crystal, symmetry, system, method, result, observed
AlAg₂Co, P3m1, -, DFT-PBEsol, cell parameter a 2.802 angstrom; c lattice constant 8.572 angstrom; mass per unit volume 8.594 g/cm3; average nearest-neighbor distance 2.564 angstrom; shortest bond length from Al to its first coordination sphere 2.405 angstrom; maximum first-shell bond length around aluminum 2.405 angstrom, -
ZnPb₃S₄, R-3m, at a pressure of 0.5 GPa, DFT-PBEsol, cell parameter a 3.990 angstrom; c lattice constant 39.69 angstrom; mass per unit volume 7.422 g/cm3; average nearest-neighbor distance 2.800 angstrom; shortest bond length from Pb to its first coordination sphere 2.905 angstrom; maximum first-shell bond length around lead 2.931 angstrom, -
RuZrGe₂Si₂, C2, uniaxially strained by -3% along [010], DFT-PBEsol, cell parameter a 4.845 angstrom; unit-cell parameter b 8.118 angstrom; c lattice constant 5.137 angstrom; mass per unit volume 7.316 g/cm3; average nearest-neighbor distance 2.649 angstrom; shortest bond length from Zr to its first coordination sphere 2.657 angstrom, -
Ge4SSe2Te, Pm, -0.5% uniaxial strain along [010], rev-vdW-DF2, cell parameter a 4.473 angstrom; unit-cell parameter b 3.900 angstrom; c lattice constant 11.07 angstrom; mass per unit volume 5.229 g/cm3; average nearest-neighbor distance 2.559 angstrom; shortest bond length from Se to its first coordination sphere 2.579 angstrom, -
Rh₈FeMg₃O₁₆, Cm, -, PBE+U, cell parameter a 10.59 angstrom; unit-cell parameter b 6.096 angstrom; c lattice constant 10.59 angstrom; interaxial angle β in the conventional cell 109.7 degrees, -
thiospinel Cr₂FeS₄, -, -, DFT-PBE, cell parameter a 9.903 angstrom; mass per unit volume 3.941 g/cm3; average nearest-neighbor distance 2.314 angstrom; shortest bond length from S to its first coordination sphere 2.280 angstrom; maximum first-shell bond length around sulfur 2.400 angstrom, "a = 9.966 Å (daubreeite, spinel type, 298 K, X-ray diffraction), density = 3.866 g/cm³ (daubréelite, X-ray density)"
In4AsSb3, Cm, at 0.5 GPa, DFT-r2SCAN, "cell parameter a 15.06 angstrom; unit-cell parameter b 4.546 angstrom; c lattice constant 7.865 angstrom; mass per unit volume 5.636 g/cm3; average nearest-neighbor distance 2.734 angstrom; ⟨dNN⟩ (In site, 4-fold coordination) 2.783 angstrom", -
NiAgGe₂O₆, C2/c, -, PBE+U, cell parameter a 10.14 angstrom; unit-cell parameter b 9.250 angstrom; c lattice constant 5.452 angstrom; interaxial angle β in the conventional cell 106.4 degrees, -
W3MoS8, Imm2, -3% uniaxial strain along [100], PBE+D3(BJ), cell parameter a 3.058 angstrom; unit-cell parameter b 24.32 angstrom; c lattice constant 5.494 angstrom; mass per unit volume 7.349 g/cm3; average nearest-neighbor distance 2.390 angstrom; shortest bond length from S to its first coordination sphere 2.385 angstrom, -
Bi2RuFeO6, R3, +0.8% uniaxial strain along [0001], DFT-PBE, cell parameter a 5.651 angstrom; c lattice constant 14.00 angstrom; mass per unit volume 8.632 g/cm3; average nearest-neighbor distance 2.086 angstrom; shortest bond length from Ru to its first coordination sphere 2.049 angstrom; maximum first-shell bond length around ruthenium 2.060 angstrom, -
YNbO4, P-4m2, at 12 GPa, DFT-PBEsol, cell parameter a 3.501 angstrom; c lattice constant 5.199 angstrom; mass per unit volume 6.404 g/cm3; average nearest-neighbor distance 2.080 angstrom; shortest bond length from O to its first coordination sphere 2.011 angstrom; maximum first-shell bond length around oxygen 2.502 angstrom, YNbO4 (C2/c) at ambient pressure: density = 5.52 g/cm³
ZnSiN2, P3m1, -, DFT-PBE, cell parameter a 3.076 angstrom; c lattice constant 5.266 angstrom; mass per unit volume 4.675 g/cm3; average nearest-neighbor distance 1.795 angstrom; shortest bond length from Si to its first coordination sphere 1.664 angstrom; maximum first-shell bond length around silicon 1.664 angstrom, -
Al₂TlKF₈, Cmmm, -, DFT-PBEsol, cell parameter a 7.178 angstrom; unit-cell parameter b 7.178 angstrom; c lattice constant 6.257 angstrom; mass per unit volume 4.629 g/cm3; average nearest-neighbor distance 1.980 angstrom; shortest bond length from K to its first coordination sphere 2.873 angstrom, -
AlFeLa₂O₆, P4/mmm, -, DFT-PBE, cell parameter a 3.828 angstrom; c lattice constant 7.727 angstrom; mass per unit volume 6.697 g/cm3; average nearest-neighbor distance 2.068 angstrom, -
GaBNP, P3m1, at a pressure of 5 GPa, DFT-PBE, cell parameter a 3.175 angstrom; c lattice constant 5.345 angstrom; mass per unit volume 4.467 g/cm3; average nearest-neighbor distance 1.772 angstrom; shortest bond length from B to its first coordination sphere 1.575 angstrom; maximum first-shell bond length around boron 1.575 angstrom, -
MoWO₆, Imma, -, DFT-r2SCAN, cell parameter a 7.487 angstrom; unit-cell parameter b 7.487 angstrom; c lattice constant 8.039 angstrom; mass per unit volume 5.539 g/cm3; average nearest-neighbor distance 1.811 angstrom; shortest bond length from Mo to its first coordination sphere 1.719 angstrom, -
YPbPI2, P-6m2, at 6 GPa, PBE+D3(BJ), cell parameter a 4.291 angstrom; c lattice constant 10.61 angstrom; mass per unit volume 5.699 g/cm3; average nearest-neighbor distance 2.923 angstrom; shortest bond length from Y to its first coordination sphere 2.478 angstrom; maximum first-shell bond length around yttrium 2.478 angstrom, -
Mo₃WN₄, P-3m1, "(0001) biaxial strain, ε = -1%", DFT-PBE, cell parameter a 2.829 angstrom; c lattice constant 11.53 angstrom; mass per unit volume 10.97 g/cm3; average nearest-neighbor distance 2.161 angstrom; shortest bond length from N to its first coordination sphere 2.140 angstrom; maximum first-shell bond length around nitrogen 2.208 angstrom, -
Hf₂CN, R-3m, -, DFT-PBE, cell parameter a 3.257 angstrom; c lattice constant 15.97 angstrom; mass per unit volume 13.01 g/cm3; average nearest-neighbor distance 2.297 angstrom, -
Zn₃Mg₂S₄Se, R3m, -, DFT-PBE, cell parameter a 3.955 angstrom; c lattice constant 48.70 angstrom; mass per unit volume 3.413 g/cm3; average nearest-neighbor distance 2.401 angstrom; shortest bond length from S to its first coordination sphere 2.357 angstrom; maximum first-shell bond length around sulfur 2.470 angstrom, -
WSi₃C₄, P3m1, -, DFT-r2SCAN, cell parameter a 3.092 angstrom; c lattice constant 21.17 angstrom; mass per unit volume 5.988 g/cm3; average nearest-neighbor distance 1.913 angstrom; shortest bond length from Si to its first coordination sphere 1.887 angstrom; maximum first-shell bond length around silicon 1.904 angstrom, -
AlGa₅N₆, P31m, "(0001) biaxial strain, ε = +1.5%", DFT-PBE, cell parameter a 5.630 angstrom; c lattice constant 5.175 angstrom; mass per unit volume 5.374 g/cm3; average nearest-neighbor distance 1.954 angstrom; shortest bond length from N to its first coordination sphere 1.913 angstrom; maximum first-shell bond length around nitrogen 1.995 angstrom, -
HfTi₂CN₂, P3m1, "(0001) biaxial strain, ε = -1.2%", DFT-PBEsol, cell parameter a 3.045 angstrom; c lattice constant 7.547 angstrom; mass per unit volume 8.609 g/cm3; average nearest-neighbor distance 2.139 angstrom; shortest bond length from C to its first coordination sphere 2.134 angstrom; maximum first-shell bond length around carbon 2.213 angstrom, -
NbMoS₂Se₂, P3m1, -, PBE+D3(BJ), cell parameter a 3.285 angstrom; c lattice constant 12.24 angstrom; mass per unit volume 5.963 g/cm3; average nearest-neighbor distance 2.474 angstrom, -
LuScLa₂O₆, Pm, uniaxially strained by +0.5% along [001], DFT-PBE, cell parameter a 6.151 angstrom; unit-cell parameter b 3.865 angstrom; c lattice constant 6.246 angstrom; mass per unit volume 6.668 g/cm3; average nearest-neighbor distance 2.199 angstrom; shortest bond length from Sc to its first coordination sphere 2.009 angstrom, -
Ge4SSe3, Pm, -, r²SCAN+rVV10, cell parameter a 4.520 angstrom; unit-cell parameter b 3.755 angstrom; c lattice constant 10.87 angstrom; mass per unit volume 5.036 g/cm3; average nearest-neighbor distance 2.505 angstrom; interaxial angle β in the conventional cell 90.34 degrees, -
Mo₂WN₃, Cmc2₁, "(001) biaxial strain, ε = +0.75%", DFT-r2SCAN, cell parameter a 2.865 angstrom; unit-cell parameter b 14.93 angstrom; c lattice constant 5.695 angstrom; mass per unit volume 11.39 g/cm3; average nearest-neighbor distance 2.170 angstrom; shortest bond length from Mo to its first coordination sphere 2.177 angstrom, -
TaHfN₂, P-6m2, at a pressure of 4 GPa, DFT-PBEsol, cell parameter a 3.003 angstrom; c lattice constant 5.489 angstrom; mass per unit volume 15.01 g/cm3; average nearest-neighbor distance 2.198 angstrom; shortest bond length from Hf to its first coordination sphere 2.238 angstrom; maximum first-shell bond length around hafnium 2.238 angstrom, -
wurtzite BP, -, uniaxially strained by +1.5% along [11-20], DFT-PBE, cell parameter a 3.205 angstrom; c lattice constant 5.300 angstrom; mass per unit volume 2.918 g/cm3; average nearest-neighbor distance 1.964 angstrom; shortest bond length from B to its first coordination sphere 1.964 angstrom; maximum first-shell bond length around boron 1.986 angstrom, "unstrained BP (sphalerite, F-43m): density = 2.9 g/cm³ (low-temperature form)"
ReSb₄, P-1, "(100) biaxial strain, ε = +0.5%", DFT-PBEsol, cell parameter a 6.327 angstrom; unit-cell parameter b 7.088 angstrom; c lattice constant 7.135 angstrom; mass per unit volume 8.531 g/cm3; average nearest-neighbor distance 2.650 angstrom; shortest bond length from Re to its first coordination sphere 2.629 angstrom, -
GaNi₄Er₂Si₃, P4mm, -, DFT-PBE, cell parameter a 3.964 angstrom; c lattice constant 9.624 angstrom, -
Ni₂Ge, Pnma, "(001) biaxial strain, ε = -2.25%", DFT-PBE, cell parameter a 5.041 angstrom; unit-cell parameter b 3.749 angstrom; c lattice constant 7.473 angstrom; mass per unit volume 8.937 g/cm3; average nearest-neighbor distance 2.378 angstrom; shortest bond length from Ni to its first coordination sphere 2.370 angstrom, -